Computed values

Compound & Space group & Case & Method & Remark & Effective mass of electrons [mₑ] \\
\hline
cubic MgTe & Fm$\bar{3}$m, #225 & - & DFT-r2SCAN & doubtful & 0.23 \\
AgZnPS2O2 & C2 & - & WC & - & 0.30 \\
MgHgTe2 & I-42d & - & HISS & - & 0.14 \\
monoclinic ordered ZnS$_{0.4}$Se$_{0.2}$Te$_{0.4}$ & Cm, #8 & - & DFT-PBEsol & - & 0.11 \\
HfTiSnS6 & Cm, No. 8 & isolated sheet, 3-layer & rVV10 & - & 0.60 \\
rhombohedral LiAuBr$_2$ & R$\bar{3}$m, #166 & - & DFT (LDA) & - & 0.39 \\
Sc2Sb2Se3S3 & Pm & - & BEEF-vdW & - & 0.80 \\
tetragonal BeHg$_2$PbS$_4$ & P$\bar{4}$2m, #111 & - & rMGGAC & - & 0.31 \\